Within r2SCAN+rVV10, Rh substituting for Ir in Y4IrIn in F-43m (1 in 4) is found to have a ΔE_sub of 0.22 eV.
Within DFT (PBEsol), vanadium at the Ir position in IrO2 in P42/mnm (substituted fraction x = 1/8) (remark: doubtful) is found to have a ΔE_sub of -4.55 eV.
Within DFT (PBEsol), Cd at the Pd position in PdTl2 in I4/mcm (substituted fraction x = 1/8) is found to have a ΔE_sub of 0.85 eV.
Br at the I position (next to 1 Bi, 4 I, 4 O and 4 Y) in a sheet of YBiO2I2 (substituted fraction x = 1/8) was studied in r2SCAN meta-GGA, where its ΔE_sub equals -0.59 eV.
Ge at the In position (next to 4 As) in In2Ga5P2As5 in P1 (substituted fraction x = 1/4) was studied in r2SCAN+D3(BJ)-ATM (remark: doubtful), where its ΔE_sub equals 1.43 eV.
Within AM05, P substituting for O (next to 2 Mg and 4 Zn) in Mg2ZnO3 in I4/mmm (1 in 15) (remark: doubtful: it includes the strain energy of another functional's geometry) is found to have a ΔE_sub of 7.03 eV.
Al at the In position (site 2 of 2) in epsilon-InSe (substituted fraction x = 1/16) was studied in r2SCAN+D3(BJ), where its ΔE_sub equals -0.30 eV.
Pb substituting for Ba in Ba2MnO4 in I4/mmm (1 in 10) was studied in r2SCAN meta-GGA (remark: not the ground state), where its ΔE_sub equals 3.84 eV.
Within r2SCAN+D3(BJ)-ATM, Ta at the vanadium position in MgVO3 in Cmcm (substituted fraction x = 1/6) is found to have a ΔE_sub of 0.30 eV.
Within r2SCAN meta-GGA, Rb at the K position in K2CoS2 in Ibam (substituted fraction x = 1/12) (remark: not the ground state) is found to have a ΔE_sub of 0.04 eV.
Within HSE06 hybrid DFT, Ti at the Ta position (next to 5 Ru and 3 Ta) in Ta2Ru in P-3m1 (substituted fraction x = 1/24) is found to have a ΔE_sub of -0.36 eV.
Br at the S position (site 2 of 3) in In2S3 in Pbam (substituted fraction x = 1/24) was studied in rVV10 (remark: doubtful), where its ΔE_sub equals 0.27 eV.